Formula; Space group; Case; Theory; Remark; Result
Bi1 Ga1 O6 Se1; P312, no. 149; -; MS2; -; calculated band gap 2.1 eV
Mn3Se4; Fd-3m; -; r2SCAN; -; volume 22 Å³ per atom
Ag2 Cd1 Se2 Si1 Te2; Pc, no. 7; -; vdW-DF-cx; doubtful: it includes the strain energy of another functional's geometry; formation energy -0.1 eV per atom
Fe1 Mn1 V1 Zn1; F-43m, no. 216; -; r2SCAN; doubtful; magnetic moment 1.0 μB per atom
Bi4 La3 Li3; I-43d, no. 220; -; PBEsol; -; volume 26 Å³ per atom
Ta2 Ti1 W5; Pm, no. 6; -; MACE-MPA-0 (machine-learned potential); without LO-TO splitting; highest zone-center phonon 259 cm⁻¹
Ag2 Cu2 O3; I4_1/amd, no. 141; P = 3 GPa; r2SCAN; doubtful; "density of states within about 0.4 eV of the Fermi level 0.135 states/eV per atom; largest spin moment on one atom 0.607 μB"
Br3 O1 V1; Aem2, no. 39; -; DD-RSH-CAM; -; calculated band gap 4.6 eV
Ba1 O6 Pd1 Pt2; Cmmm, no. 65; -; PBEsol+DMFT; -; "largest lasting moment of a d shell in the paramagnet 0.000 μB; largest instantaneous moment of a d shell 0.851 μB"
Ag3 Au1 Y2; P4mm, no. 99; -; PBEsol; -; formation energy -0.5 eV per atom
Ge3 Nb2 Zr2; C2/m, no. 12; -; HSE06; -; calculated band gap 0.0 eV
Cl2 Cu1 H4 O4 Pb2; P4mm, no. 99; -; SevenNet-l3i5 (machine-learned potential); -; formation energy -1.0 eV per atom
Ca5 Cu4 Pd1; P4/mmm, no. 123; constrained to the Ca5PdAg4 lattice; LDA; -; density of states within about 0.2 eV of the Fermi level 0.633 states/eV per atom
Nb8Mo; I4/mmm; -; PET-OMat-S (machine-learned potential); -; lowest optical phonon at the zone centre (negative if imaginary) 106.9 cm⁻¹
S3 Sn1 Sr2; C2/m, no. 12; -; r2SCAN; -; volume 27 Å³ per atom
Pb1 S2 Se2 W1; C2/m, no. 12; -; r2SCAN+rVV10; -; mean distance from the Pb site to its 6 nearest neighbours 2.880 Å
Fe2 Mn1 Ni2 Pd1; Pmmm, no. 47; -; PBEsol; -; magnetic moment 0.0 μB per atom
Se1 Sn2 Te1; Pmn2_1, no. 31; -; HSEsol; -; calculated band gap 0.8 eV
Hf4Mn; Ibam; +1% biaxial strain in the (001) plane, other dimensions held; BEEF-vdW; -; magnetic moment 0.1 μB per atom
Mn3 Ni2; P4/mmm, no. 123; -; r2SCAN; doubtful: it relaxed to a cell whose proportions differ from the given one's by over 8%; magnetic moment 2.2 μB per atom
Cd7 Cu1; Fmmm, no. 69; -; HSE06; doubtful: it relaxed to a cell whose proportions differ from the given one's by over 8%; calculated band gap 0.0 eV
Co1 Ir1 Ru4 Si2; P-4m2, no. 115; -; SevenNet-l3i5 (machine-learned potential); doubtful: it relaxed to a cell whose proportions differ from the given one's by over 8%; volume 13 Å³ per atom
Ru6Al4SiGe; C2/m; +0.5% uniaxial strain along [100]; r2SCAN; -; "longest distance from Si to its first shell of neighbours 2.581 Å; mean transverse strain -0.131 %"
Cd1 Hg1 Te8 Zn6; Cm, no. 8; -; PET-OMAD-S (machine-learned potential); -; "shear modulus (Hill average) 19.37 GPa; Young's modulus (Hill average) 50.89 GPa; Poisson's ratio (Hill average) 0.314; longitudinal speed of sound in a polycrystal 3.431 km/s; transverse speed of sound in a polycrystal 1.788 km/s; elastic Debye temperature 192.6 K"